DFT results

- Pt-Ag compound Pt2Ag, slab model of the (11-20) surface, about 12 Å thick ({110} on the underlying cubic axes), with Li for the outermost Ag: DFT-PBEsol mean distance to the nearest neighbour 2.684 Å, height between the outermost atoms 11.37 Å, distance from a replaced site to the nearest atom of the rest of the film 2.747 Å
- lanthanum gallium telluride La2GaTe (space group Cmcm, no. 63), (001) slab, 13.1 Å film: DFT-r2SCAN mean distance to the nearest neighbour 3.059 Å, distance between the film's outermost nuclei 11.47 Å, shortest distance between two atoms 2.664 Å
- Sc-Hf-Zr compound ScHf2Zr4 (space group R-3m, no. 166), (11-20) slab, 4.8 Å film: DFT-r2SCAN mean distance to the nearest neighbour 2.983 Å, distance between the film's outermost nuclei 3.165 Å, shortest distance between two atoms 2.932 Å
- NbS2F2 (space group P-1, no. 2), 2D sheet, 1 layer: HSE06+D3 mean distance to the nearest neighbour 2.065 Å, height between the outermost atoms 4.035 Å, lattice constant a 5.340 Å, lattice constant b 10.35 Å